Calculated properties

reaction of MoO2Cl2 with CH3CH2OH to form MoO2(CH3CH2O)Cl and HCl in the gas phase
functional: transition-state theory with Eckart tunneling on CCSD(T)//ωB97X-D3(BJ)
remark: the same calculation in ωB97M-V missed its lab check on rates; its basis overbinds saddles with such heavy atoms, so the barrier is probably too low
log10(k∞/cm³ molecule⁻¹ s⁻¹) at 100 °C: -18.0
log10(k∞/cm³ molecule⁻¹ s⁻¹) at 200 °C: -17.3
log10(k∞/cm³ molecule⁻¹ s⁻¹) at 300 °C: -16.9
log10(k∞/cm³ molecule⁻¹ s⁻¹) at 400 °C: -16.6

gas-phase protolysis Hf(N(CH3)2)3Cp + HI → Hf(N(CH3)2)3I + CpH
functional: transition-state theory with Eckart tunneling on r2SCAN-D4//ωB97X-D3(BJ)
remark: the same calculation in ωB97M-V missed its lab check on rates; a far lower saddle may exist
log10(k∞/cm³ molecule⁻¹ s⁻¹) at 100 °C: -27.7
log10(k∞/cm³ molecule⁻¹ s⁻¹) at 200 °C: -24.8
log10(k∞/cm³ molecule⁻¹ s⁻¹) at 300 °C: -22.9
log10(k∞/cm³ molecule⁻¹ s⁻¹) at 400 °C: -21.5

the gas-phase reaction Ru(acac)2(CO) + cyclo[NHSiH2NHSiH2] → RuH(cyclo[NSiH2NHSiH2])(acac)2(CO), second reactant: a molecular model of a silazane ring of two Si; surface modeled: silicon nitride; acac: acetylacetonate
functional: transition-state theory with Eckart tunneling on PW6B95-D3(BJ)//ωB97X-D3(BJ)
remark: not checked against measurements; the pair has a much lower bound form, so the molecule may stay on the site instead; a structure keeps a stray imaginary mode
log10(k∞/cm³ molecule⁻¹ s⁻¹) at 100 °C: -42.4
log10(k∞/cm³ molecule⁻¹ s⁻¹) at 200 °C: -36.7
log10(k∞/cm³ molecule⁻¹ s⁻¹) at 300 °C: -33.0
log10(k∞/cm³ molecule⁻¹ s⁻¹) at 400 °C: -30.4

gas-phase ligand exchange Ru(MeCp)2 + Al(CH3)3 → Ru(MeCp)(CH3) + Al(MeCp)(CH3)2
functional: transition-state theory with Eckart tunneling on PW6B95-D3(BJ)//ωB97X-D3(BJ)
remark: not checked against measurements; in ωB97M-V at 300 °C it's limited by the products' separation, so only an upper bound; one step's saddle wasn't found in DFT
log10(k∞/cm³ molecule⁻¹ s⁻¹) at 100 °C: -48.3
log10(k∞/cm³ molecule⁻¹ s⁻¹) at 200 °C: -39.6
log10(k∞/cm³ molecule⁻¹ s⁻¹) at 300 °C: -33.9
log10(k∞/cm³ molecule⁻¹ s⁻¹) at 400 °C: -29.8

the gas-phase reaction Ru(EtCp)(dmpd) + Si(NH2)4 → Ru(EtCp)(NH2) + Si(NH2)3(CH(C(CH2)(CH3))2), second reactant: a molecular model of an amino group; surface modeled: silicon nitride; dmpd: 2,4-dimethylpentadienyl
functional: transition-state theory with Eckart tunneling on r2SCAN-D4//ωB97X-D3(BJ)
remark: not checked against measurements; another of the model's groups binds in the highest saddle, which may lie too low
log10(k∞/cm³ molecule⁻¹ s⁻¹) at 100 °C: -48.4
log10(k∞/cm³ molecule⁻¹ s⁻¹) at 200 °C: -41.3
log10(k∞/cm³ molecule⁻¹ s⁻¹) at 300 °C: -37.0
log10(k∞/cm³ molecule⁻¹ s⁻¹) at 400 °C: -34.0

the gas-phase protolysis IrCl3 + HN(CH3)2 → Ir(N(CH3)2)Cl2 + HCl
functional: transition-state theory with Eckart tunneling on ωB97M-V//ωB97X-D3(BJ)
remark: this method missed its lab check on rates; needs a change of spin, so may be far slower; overstated, as the saddle lies below the reactants; the pair may be trapped as a complex; strong spin-orbit coupling is left out
log10 of the high-pressure rate constant k∞ (cm³ molecule⁻¹ s⁻¹) on the triplet potential energy surface at T = 100 °C: -11.1
log10 of the high-pressure rate constant k∞ (cm³ molecule⁻¹ s⁻¹) on the triplet potential energy surface at T = 200 °C: -11.8
log10 of the high-pressure rate constant k∞ (cm³ molecule⁻¹ s⁻¹) on the triplet potential energy surface at T = 300 °C: -12.2
log10 of the high-pressure rate constant k∞ (cm³ molecule⁻¹ s⁻¹) on the triplet potential energy surface at T = 400 °C: -12.5

the gas-phase protolysis Ta(CH3)(OH)2Cl2 + H2O → Ta(OH)3Cl2 + CH4
functional: transition-state theory with Eckart tunneling on PW6B95-D3(BJ)//ωB97X-D3(BJ)
remark: the same calculation in ωB97M-V missed its lab check on rates
log10(k∞/cm³ molecule⁻¹ s⁻¹) at 100 °C: -16.7
log10(k∞/cm³ molecule⁻¹ s⁻¹) at 200 °C: -16.1
log10(k∞/cm³ molecule⁻¹ s⁻¹) at 300 °C: -15.7
log10(k∞/cm³ molecule⁻¹ s⁻¹) at 400 °C: -15.3

gas-phase protolysis Ti(CH3)2Cp2 + CH3OH → Ti(CH3O)(CH3)Cp2 + CH4
functional: transition-state theory with Eckart tunneling on PW6B95-D3(BJ)//ωB97X-D3(BJ)
remark: the same calculation in ωB97M-V missed its lab check on rates
log10(k∞/cm³ molecule⁻¹ s⁻¹) at 100 °C: -24.2
log10(k∞/cm³ molecule⁻¹ s⁻¹) at 200 °C: -22.3
log10(k∞/cm³ molecule⁻¹ s⁻¹) at 300 °C: -21.1
log10(k∞/cm³ molecule⁻¹ s⁻¹) at 400 °C: -20.2

gas-phase protolysis Co(EtCp)2 + N2H4 → Co(NH2NH)(EtCp) + EtCpH, EtCpH: 1-ethylcyclopentadiene
functional: transition-state theory with Eckart tunneling on r2SCAN-D4//ωB97X-D3(BJ)
remark: the same calculation in ωB97M-V missed its lab check on rates
log10(k∞/cm³ molecule⁻¹ s⁻¹) at 100 °C: -28.2
log10(k∞/cm³ molecule⁻¹ s⁻¹) at 200 °C: -25.3
log10(k∞/cm³ molecule⁻¹ s⁻¹) at 300 °C: -23.5
log10(k∞/cm³ molecule⁻¹ s⁻¹) at 400 °C: -22.1

ligand-exchange pathway from TaH2F3 + SiH4 to TaH3F2 + SiH3F in the gas phase
functional: transition-state theory with Eckart tunneling on PBE0-D3(BJ)//ωB97X-D3(BJ)
remark: not checked against measurements
log10(k∞/cm³ molecule⁻¹ s⁻¹) at 100 °C: -21.5
log10(k∞/cm³ molecule⁻¹ s⁻¹) at 200 °C: -19.8
log10(k∞/cm³ molecule⁻¹ s⁻¹) at 300 °C: -18.6
log10(k∞/cm³ molecule⁻¹ s⁻¹) at 400 °C: -17.7

the gas-phase abstraction NbH3Cp2 + NH2 → NbH2Cp2 + NH3
functional: transition-state theory with Eckart tunneling on ωB97M-V//ωB97X-D3(BJ)
remark: not checked against measurements; overstated, as the saddle lies below the reactants
log10(k∞/cm³ molecule⁻¹ s⁻¹) at 100 °C: -11.5
log10(k∞/cm³ molecule⁻¹ s⁻¹) at 200 °C: -11.7
log10(k∞/cm³ molecule⁻¹ s⁻¹) at 300 °C: -11.8
log10(k∞/cm³ molecule⁻¹ s⁻¹) at 400 °C: -11.8

the gas-phase insertion WF6 + SiHCl → W(SiHClF)F5
functional: transition-state theory with Eckart tunneling on CCSD(T)//ωB97X-D3(BJ)
remark: the same calculation in ωB97M-V missed its lab check on rates; may be far slower at low pressure; its basis overbinds saddles with such heavy atoms, so the barrier is probably too low
log10(k∞/cm³ molecule⁻¹ s⁻¹) at 100 °C: -18.3
log10(k∞/cm³ molecule⁻¹ s⁻¹) at 200 °C: -17.3
log10(k∞/cm³ molecule⁻¹ s⁻¹) at 300 °C: -16.6
log10(k∞/cm³ molecule⁻¹ s⁻¹) at 400 °C: -16.1

reaction of Nb(CH3)3Cl2 with HCOOH to form Nb(HCOO)(CH3)2Cl2 and CH4 in the gas phase
functional: transition-state theory with Eckart tunneling on PW6B95-D3(BJ)//ωB97X-D3(BJ)
remark: the same calculation in ωB97M-V missed its lab check on rates
log10(k∞/cm³ molecule⁻¹ s⁻¹) at 100 °C: -18.1
log10(k∞/cm³ molecule⁻¹ s⁻¹) at 200 °C: -17.6
log10(k∞/cm³ molecule⁻¹ s⁻¹) at 300 °C: -17.2
log10(k∞/cm³ molecule⁻¹ s⁻¹) at 400 °C: -16.9

gas-phase reaction Mo(N(CH3)2)4 + C6H5OH → Mo(OC6H5)(N(CH3)2)3 + HN(CH3)2, second reactant: a molecular model of a phenolic hydroxyl; surface modeled: an oxidised carbon mask, or a resist
functional: transition-state theory with Eckart tunneling on PW6B95-D3(BJ)//ωB97X-D3(BJ)
remark: not checked against measurements; overstated, as the saddle lies below the reactants
log10(k∞/cm³ molecule⁻¹ s⁻¹) at 100 °C: -14.8
log10(k∞/cm³ molecule⁻¹ s⁻¹) at 200 °C: -15.0
log10(k∞/cm³ molecule⁻¹ s⁻¹) at 300 °C: -15.1
log10(k∞/cm³ molecule⁻¹ s⁻¹) at 400 °C: -15.1

gas-phase ligand exchange CoCp2 + Al(CH3)3 → Co(CH3)Cp + Al(CH3)2Cp
functional: transition-state theory with Eckart tunneling on PBE0-D3(BJ)//ωB97X-D3(BJ)
remark: not checked against measurements; in ωB97M-V at 300 °C it's limited by the products' separation, so only an upper bound; needs a change of spin, so may be far slower; another path, which needs no crossing of spins, may set the rate
common logarithm of the quartet-path rate coefficient (cm³ molec⁻¹ s⁻¹) in the high-pressure limit (HPL) at 100 °C: -20.4
common logarithm of the quartet-path rate coefficient (cm³ molec⁻¹ s⁻¹) in the high-pressure limit (HPL) at 200 °C: -17.7
common logarithm of the quartet-path rate coefficient (cm³ molec⁻¹ s⁻¹) in the high-pressure limit (HPL) at 300 °C: -16.3
common logarithm of the quartet-path rate coefficient (cm³ molec⁻¹ s⁻¹) in the high-pressure limit (HPL) at 400 °C: -15.8

gas-phase proton-transfer ligand exchange between WOF4 and (CH3)3CNH2 forming WO((CH3)3CNH)F3 + HF
functional: transition-state theory with Eckart tunneling on ωB97M-V//ωB97X-D3(BJ)
remark: this method missed its lab check on rates
log10(k∞/cm³ molecule⁻¹ s⁻¹) at 100 °C: -17.9
log10(k∞/cm³ molecule⁻¹ s⁻¹) at 200 °C: -17.1
log10(k∞/cm³ molecule⁻¹ s⁻¹) at 300 °C: -16.6
log10(k∞/cm³ molecule⁻¹ s⁻¹) at 400 °C: -16.2

reaction SiH2(N(CH3)2)(OH)(g) + H2O(g) → SiH(N(CH3)2)(OH)2(g) + H2(g)
functional: transition-state theory with Eckart tunneling on ωB97M-V//ωB97X-D3(BJ)
remark: this method missed its lab check on rates
log10(k∞/cm³ molecule⁻¹ s⁻¹) at 100 °C: -30.6
log10(k∞/cm³ molecule⁻¹ s⁻¹) at 200 °C: -27.2
log10(k∞/cm³ molecule⁻¹ s⁻¹) at 300 °C: -25.0
log10(k∞/cm³ molecule⁻¹ s⁻¹) at 400 °C: -23.3

ligand-exchange pathway from HfH(CH3O)3 + SiH4 to HfH2(CH3O)2 + SiH3OCH3 in the gas phase
functional: transition-state theory with Eckart tunneling on PBE0-D3(BJ)//ωB97X-D3(BJ)
remark: not checked against measurements
log10(k∞/cm³ molecule⁻¹ s⁻¹) at 100 °C: -21.9
log10(k∞/cm³ molecule⁻¹ s⁻¹) at 200 °C: -19.0
log10(k∞/cm³ molecule⁻¹ s⁻¹) at 300 °C: -17.8
log10(k∞/cm³ molecule⁻¹ s⁻¹) at 400 °C: -17.1

the gas-phase protolysis SiCl(CH3)2(NH2) + NH3 → SiCl(CH3)(NH2)2 + CH4
functional: transition-state theory with Eckart tunneling on CCSD(T)//ωB97X-D3(BJ)
remark: the same calculation in ωB97M-V missed its lab check on rates
log10(k∞/cm³ molecule⁻¹ s⁻¹) at 100 °C: -38.7
log10(k∞/cm³ molecule⁻¹ s⁻¹) at 200 °C: -33.6
log10(k∞/cm³ molecule⁻¹ s⁻¹) at 300 °C: -30.2
log10(k∞/cm³ molecule⁻¹ s⁻¹) at 400 °C: -27.7

the gas-phase ligand exchange ZrCl4 + BBr3 → ZrBrCl3 + BBr2Cl
functional: transition-state theory with Eckart tunneling on r2SCAN-D4//ωB97X-D3(BJ)
remark: not checked against measurements
log10(k∞/cm³ molecule⁻¹ s⁻¹) at 100 °C: -16.9
log10(k∞/cm³ molecule⁻¹ s⁻¹) at 200 °C: -16.4
log10(k∞/cm³ molecule⁻¹ s⁻¹) at 300 °C: -16.2
log10(k∞/cm³ molecule⁻¹ s⁻¹) at 400 °C: -15.9

insertion SiH(CH3)3(g) + GeH2(g) → CH3Si(CH3)2GeH3(g)
functional: transition-state theory with Eckart tunneling on ωB97M-V//ωB97X-D3(BJ)
remark: this method missed its lab check on rates; a lower saddle may exist; overstated, as the saddle lies below the reactants; may be far slower at low pressure
log10(k∞/cm³ molecule⁻¹ s⁻¹) at 100 °C: -10.3
log10(k∞/cm³ molecule⁻¹ s⁻¹) at 200 °C: -10.9
log10(k∞/cm³ molecule⁻¹ s⁻¹) at 300 °C: -11.3
log10(k∞/cm³ molecule⁻¹ s⁻¹) at 400 °C: -11.5

reaction of RuOF4 with HCOOH to form RuO(HCOO)F3 and HF in the gas phase
functional: transition-state theory with Eckart tunneling on ωB97M-V//ωB97X-D3(BJ) (ωB97X-V for some structures)
remark: this method missed its lab check on rates; overstated, as the saddle lies below the reactants
log10(k∞/cm³ molecule⁻¹ s⁻¹) at 100 °C: -12.0
log10(k∞/cm³ molecule⁻¹ s⁻¹) at 200 °C: -12.5
log10(k∞/cm³ molecule⁻¹ s⁻¹) at 300 °C: -12.8
log10(k∞/cm³ molecule⁻¹ s⁻¹) at 400 °C: -12.9

the gas-phase reaction WCl5 + Si(NH2)(OSiH3)3 → W(NHSi(OSiH3)3)Cl4 + HCl, second reactant: a molecular model of an amino group on oxide; surface modeled: silicon oxynitride
functional: transition-state theory with Eckart tunneling on r2SCAN-D4//ωB97X-D3(BJ)
remark: not checked against measurements; strong spin-orbit coupling is left out
log10(k∞/cm³ molecule⁻¹ s⁻¹) at 100 °C: -17.4
log10(k∞/cm³ molecule⁻¹ s⁻¹) at 200 °C: -17.3
log10(k∞/cm³ molecule⁻¹ s⁻¹) at 300 °C: -17.2
log10(k∞/cm³ molecule⁻¹ s⁻¹) at 400 °C: -17.1

gas-phase oxygen transfer Pt(acac)2 + N2O → PtO(acac)2 + N2, acac: acetylacetonate
functional: transition-state theory with Eckart tunneling on r2SCAN-D4//ωB97X-D3(BJ)
remark: the same calculation in ωB97M-V missed its lab check on rates; a far lower saddle may exist
log10(k∞/cm³ molecule⁻¹ s⁻¹) at 100 °C: -36.5
log10(k∞/cm³ molecule⁻¹ s⁻¹) at 200 °C: -31.3
log10(k∞/cm³ molecule⁻¹ s⁻¹) at 300 °C: -28.0
log10(k∞/cm³ molecule⁻¹ s⁻¹) at 400 °C: -25.6